DFT results

Q: What does HSEsol give for a (001) slab of LaAgCu intermetallic (C2/m, monoclinic) (11.5 Å thick layer)?
A: The calculated band gap is 0.0 eV.

Task: estimate the GGA-PBEsol result for a substitutional platinum impurity at the gold site in Au2ZnAt4 (P-42m, tetragonal) (1 of 8 replaced).
Answer: cell parameter a 6.408 Å, length of lattice vector c 6.093 Å, average of the 4 shortest interatomic distances from the doping site 2.724 Å and change in average atomic volume -1.212 %

Task: estimate the DFT-LDA result for Ta2CrMn3 (R-3m).
Answer: density of states N(E) averaged over approximately E_F ± 0.4 eV 1.348 states/eV per atom, spin polarisation of the electronic states near the Fermi level 7.76 % and highest spin magnetic moment among all atomic sites 0.897 μB

Task: estimate the PET-OMat-S (machine-learned potential) result for TiMn2Sb (titanium manganese antimonide) (Fm-3m, cubic).
Answer: bulk modulus K 178 GPa

Q: What does HSE give for a (110) slab of CoPtCuAl5 intermetallic (approximately 8 Å thick, with Ti on the outermost Al sites)?
A: The work function φ is 4.4 eV.

Q: What does r²SCAN give for a substitutional cadmium impurity at the indium site (next to 8 Ag and 4 In) in Ag5In3 intermetallic (Cmmm, orthorhombic) (1 of 12 replaced)?
A: The cell parameter a is 8.176 Å, the length of lattice vector b is 8.617 Å, the length of lattice vector c is 4.347 Å, the average of the 12 shortest interatomic distances from the doping site is 3.010 Å and the change in average atomic volume is -0.623 %.

Q: What does r2SCAN+D3(BJ)-ATM give for the (001) surface of LaIrGe (P213) (6.5 Å film)?
A: The work function φ is 3.5 eV.

Task: estimate the GGA-PBEsol result for IrCo3Si2 (Pmc21).
Answer: formation energy -0.5 eV/atom

Task: estimate the r2SCAN+SOC result for a substitutional bismuth impurity at the tellurium site in Pb4S2SeTe (P-1, triclinic) (1 of 4 replaced) (remark: doubtful: it includes the strain energy of another functional's geometry).
Answer: substitution energy 1.5 eV

Task: estimate the HSE result for a (001) slab of CaCuO2 (calcium copper oxide) (Cmcm, orthorhombic) (5.7 Å thick layer).
Answer: density of states N(E) averaged over approximately E_F ± 0.2 eV 0.590 states/eV per atom

Q: What does r2SCAN+rVV10 give for a substitutional selenium impurity at the oxygen site (site 3 of 3) in double perovskite La2ZnPtO6 (1 of 24 replaced)?
A: The substitution energy is 4.4 eV.

Task: estimate the GGA-PBEsol result for a substitutional germanium impurity at the silicon site (8-fold site) in V3Ni4Si4 (vanadium nickel silicide) (Immm, orthorhombic) (1 of 12 replaced).
Answer: cell parameter a 3.606 Å, length of lattice vector b 6.266 Å, length of lattice vector c 11.77 Å, average of the 2 shortest interatomic distances from the doping site 2.234 Å and change in average atomic volume 0.567 %